Calculated properties

Formula, System, Functional, Remark, Result
SiHI2 adsorbed on Si-terminated CoSi2(111) precovered with 2.7 Me-amd per nm², "1.49 nm² cell, Me-amd: N,N'-dimethylacetamidinate", rev-vdW-DF2, "this method missed its lab check on clean surfaces; the layer rearranges into a higher form than its reference, and a lower one may exist; the layer has a lower arrangement that the search missed", "formation energy relative to HI(g), SiH₄(g) and H₂(g) -2.46 eV"
"SiH₃SiH₂SiH₂/CH₃-covered tetragonal WSi₂(112) (Si-terminated, 4.8 CH₃/nm²)", surface cell area 1.24 nm², rev-vdW-DF2, this method missed its lab check on clean surfaces, formation energy ΔE_f with respect to gaseous SiH₄ and H₂ 0.14 eV; change in adsorption energy relative to the clean surface (positive = weaker binding) 1.21 eV
cyclo[CH(SiI)CHCHCHCH] ring on Si-terminated C49-TiSi₂(021) with lattice constants a < c < b, -, r2SCAN+rVV10//rev-vdW-DF2, "the same calculation in rev-vdW-DF2 missed its lab check; some starts fell apart, so it may be short-lived", ΔE_f [HI(g)/SiH₄(g)/CH₄(g)/H₂(g) reference] 4.26 eV
single silicon vacancy near the boundary between SiO₂ and (001) Si₀.₇₅Ge₀.₂₅ epitaxially strained to Si, "0.9 Å into Si₀.₇₅Ge₀.₂₅ from interface 1, site bonded to 2 O + 2 Si, E_F at the Si₀.₇₅Ge₀.₂₅ VBM, against Si", r2SCAN meta-GGA, one site in one model; the defect moves or rebonds away from this site; includes a wider rearrangement of the stack; not converged with the cell's size; not checked against measurements, ΔH_f (q = 0) 1.48 eV
one H atom captured in an O vacancy in a-AlSnZnO_x (Al:Sn:Zn = 1:2:4), "averaged over sites, E_F = CBM, ½O₂ and ½H₂ references", HSE06 hybrid DFT, a learned potential made the glass; not checked against measurements, charged-state formation energy (q = +1) 2.95 eV
CHC(CH)O/RuAl(110) with mixed Al/Ru termination, -, RPBE//rev-vdW-DF2, the same calculation in rev-vdW-DF2 missed its lab check, "formation energy relative to CH₄(g), H₂O(g) and H₂(g) 4.78 eV"
CHNH adsorbed on Al-terminated D023-ZrAl₃(110), -, r2SCAN+rVV10//rev-vdW-DF2, the same calculation in rev-vdW-DF2 missed its lab check, "formation energy relative to CH₄(g), NH₃(g) and H₂(g) 1.16 eV"
interstitial O near the interface of SiO2 on the polar faces of Al0.25Ga0.75N, "0.4 Å into the amorphous SiO2 from interface 2, the N face, (000-1), of Al0.25Ga0.75N against SiO2, bonded to 1 N + 1 Si at charge +1, bonded to 1 Al + 1 Ga + 1 Si at charge -2, Fermi level at the VBM of Al0.25Ga0.75N, against O2 molecules", HISS, one site in one model; not checked against measurements, ΔH_f (q = 0) -0.31 eV; ΔH_f (q = -1) 3.79 eV